| formula | system | method | remark | result |
|---|---|---|---|---|
| monoclinic gallium oxide | technetium incorporated on the gallium sublattice, Ga site with 4 O ligands, mean bond length 1.84 Å, net spin moment 1 μB when the charge is +3 and 2 μB when it is +2, metastable geometry at charge +2 | DD-r2SCAN | such values missed their lab check | Franck–Condon relaxation energy in charge state +3 after a vertical transition from charge state +2 1.13 eV; Huang-Rhys parameter for charge state +3, from the relaxed geometry of charge state +2 25; ħΩ (charge +3, +3/+2 configuration coordinate) 40 meV; Franck–Condon relaxation energy in charge state +2 after a vertical transition from charge state +3 1.20 eV; Huang-Rhys parameter for charge state +2, from the relaxed geometry of charge state +3 26; ħΩ (charge +2, +3/+2 configuration coordinate) 41 meV |
| Ta(CH3O)(NH) adsorbed on N-terminated ε-TaN(10-11) | - | r2SCAN+rVV10//rev-vdW-DF2 | the same calculation in rev-vdW-DF2 missed its lab check | formation energy referenced to solid Ta and gas-phase CH$_4$, H$_2$O, NH$_3$ and H$_2$ -1.96 eV |
| uncovered Mo(110) compared with hydroxyl-covered monoclinic ZrO$_2$($\bar{1}$11), bridging OH density 4.5 nm⁻² | initial uptake of MoO2Cl2 after the inhibitor 3-hexyne (100 Pa; a layer with a one-molecule gap in each cell wherever it stays), precursor at 10 Pa | transition-state theory on r2SCAN+rVV10 (no better than guessing on published processes) | this method missed its lab check on sticking probabilities; first steps on ideal surfaces, not a film's selectivity; this approach missed its lab check on selectivity; uptake on Mo(110) may be too high; uptake on ZrO2 is rough | base-10 logarithm of the uptake rate on Mo(110) relative to ZrO$_2$ at 250 °C 0.0; base-10 logarithm of the uptake rate on Mo(110) relative to ZrO$_2$ at 400 °C 0.0; base-10 logarithm of the uptake rate on Mo(110) relative to ZrO$_2$ at 550 °C 0.0 |
| amorphous SiO$_2$ surface with an OH density of 4.1 nm⁻² | reaction O-[C3H9Si]* + HfCp2Cl2 → O-Hf(C5H5)2Cl* + [C3H9Si]Cl (HfCp2Cl2 = dichlorobis(cyclopentadienyl)hafnium) at a full inhibitor layer of (dimethylamino)trimethylsilane (bound by SiMe3(NMe2) + H* → SiC3H9* + C2H7N; 2.8 per nm²), 1.45 nm² cell, gas at 10 Pa | transition-state theory on r2SCAN+rVV10 | not checked against measurements; a higher saddle may lie on the way; one patch of a glass that a learned potential made; the slab has a lower form; with estimated vibrations | Arrhenius activation energy of the reaction from the adsorbed state at 250 °C 2.69 eV; log₁₀ of the Arrhenius prefactor for the surface reaction starting from the adsorbed state, in s⁻¹, at 250 °C 10.6; log10(k/s⁻¹) from the adsorbed state at 250 °C -15.3; log10 k$_r$ (reverse reaction, k$_r$ in s⁻¹) at 250 °C -5.0; log10 of the reaction probability at 250 °C -27.9 |